First-principles data

compound & space group & case & functional & strain perpendicular to the (0001) plane [%] \\
\hline
GeSi$_{5}$C$_{5}$Sn & P3m1 & biaxial ε$_{∥}$ = -2.4%, (0001) plane & rev-vdW-DF2 & 0.330 \\